Hf2ZrSe6 (space group P-3m1), +1.6% biaxial strain in the (0001) plane, other dimensions held by rev-vdW-DF2 => energy difference ΔE with respect to the unstrained lattice 5.666 meV/atom, ⟨σ∥⟩ (tension positive) 2.152 GPa
ordered Cs0.75Rb0.25Cl (space group Cmmm), +2% biaxial strain in the (001) plane, other dimensions held by PBE => energy difference ΔE with respect to the unstrained lattice 2.865 meV/atom, ⟨σ∥⟩ (tension positive) 0.719 GPa
ordered Sn0.5Ge0.25Si0.25O2 (space group Pmmm), +4.5% shear strain between [010] and [100] by MACE-MPA-0 (machine-learned potential) => energy difference ΔE with respect to the unstrained lattice 9.168 meV/atom, τ_shear 6.041 GPa
ordered In1.5Al0.5O3 (space group R3), +1.5% biaxial strain in the (11-20) plane, other dimensions held by MACE-MPA-0 (machine-learned potential) => energy difference ΔE with respect to the unstrained lattice 5.876 meV/atom, ⟨σ∥⟩ (tension positive) 5.066 GPa